crystal; case; theory; remark; result
hydrolytic cleavage of the silicon–oxygen bond of the SiO2 model compound SiF3-OSiH3 facilitated by aqueous NH3; 3 extra explicit H2O, [etchant] = 1 M, associative pathway; LC-ωPBE-D3(BJ)/SMD//B3LYP-D4; this method missed its lab check; "overall free-energy barrier ΔG‡ (25 °C, largest climb from the reactants or any earlier minimum) 53.2 kJ mol⁻¹; log10 of the Eyring rate constant per bond (s⁻¹) at 25 °C and 1 M etchant 3.5"
the aqueous cleavage of the Ga-P bond of Ga(OH)2(H2O)-PH2 (a cluster model of GaP) by acid hydrolysis with H3O⁺; no further explicit waters, etchant at 1 mol/L, hydrolysis; ωB97M-V/C-PCM//B3LYP-D4; "this method missed its lab check; the metal has fewer neighbors than in many solids, so may react far more easily than its film; the metal may hold too few waters; with so few waters the separated reactants lie too high, so the etchant seems too reactive; ωB97M-V's barriers on metals are below measured ones"; "overall free-energy barrier ΔG‡ (25 °C, largest climb from the reactants or any earlier minimum) 79.6 kJ mol⁻¹; log10 of the Eyring rate constant per bond (s⁻¹) at 25 °C and 1 M etchant -1.2"
the aqueous cleavage of the Si-N bond of Si(OH)2-NH in the ring Si(OH)2NH(SiH2NH) (a cluster model of silicon nitride) by OH⁻; 3 further explicit waters, etchant at 1 mol/L, an alternative to the lowest path found, direct path with no adduct; LC-ωPBE-D3(BJ)/SMD//B3LYP-D4; "this method missed its lab check; ωB97M-V's Si-N barriers are far below those from measured etch rates"; overall free-energy barrier ΔG‡ (25 °C, largest climb from the reactants or any earlier minimum) 53.6 kJ mol⁻¹
aqueous oxidation of the Si-H bond of Si(OSiH3)3-H (a cluster model of silicon's native oxide) by HOCl; stepwise oxidative pathway, 1 M etchant, 3 added explicit waters; ωB97M-V/C-PCM//B3LYP-D4; this method missed its lab check; "overall free-energy barrier ΔG‡ (25 °C, largest climb from the reactants or any earlier minimum) 133.4 kJ mol⁻¹; log10 of the Eyring rate constant per bond (s⁻¹) at 25 °C and 1 M etchant -10.6"